DFT results

tetragonal Sc$_{3}$Ir$_{2}$Sn [P4/mmm, no. 123] | HSE06 hybrid DFT | DOS within ~0.4 eV of E$_{F}$: 0.258 states/eV per atom
tetragonal TaVSi$_{2}$Sb$_{2}$ [P4mm, no. 99] | HSE06 hybrid DFT | DOS within ~0.4 eV of E$_{F}$: 0.156 states/eV per atom
monoclinic Ti$_{10}$PbSi [C2/m, no. 12] | GGA-PBEsol (remark: doubtful: it relaxed to a cell whose proportions differ from the given one's by over 8%) | DOS within ~0.4 eV of E$_{F}$: 1.323 states/eV per atom | VRH shear modulus G: 33.76 GPa | modulus of elasticity (Hill average): 92.64 GPa | highest Γ-point phonon frequency of the simulation cell: 291.4 cm-1 | ΔE$_{mix}$ vs. Cmmm Ti$_{5}$Si and Cmmm Ti$_{5}$Pb: 26.70 meV atom⁻¹ | VRH Poisson's ratio: 0.372
monoclinic Ge$_{4}$Sn [C2/m, no. 12] | r2SCAN meta-GGA | DOS within ~0.4 eV of E$_{F}$: 0.034 states/eV per atom
Ta4NbVN6 [P-6] | HSE06 hybrid DFT | DOS within ~0.4 eV of E$_{F}$: 0.104 states/eV per atom
orthorhombic HfMnFeP$_{2}$ [F222, no. 22] | TM | DOS within ~0.4 eV of E$_{F}$: 0.575 states/eV per atom
tetragonal HfZr$_{3}$V$_{4}$Ge$_{4}$ [I4mm, no. 107] | HSE12 | DOS within ~0.4 eV of E$_{F}$: 0.302 states/eV per atom | ΔE$_{mix}$ vs. P4/nmm HfVGe and P4/nmm ZrVGe: -0.175 meV atom⁻¹
monoclinic HfZr$_{5}$Al$_{3}$N$_{3}$ [Cm, no. 8] | GAM | DOS within ~0.4 eV of E$_{F}$: 0.386 states/eV per atom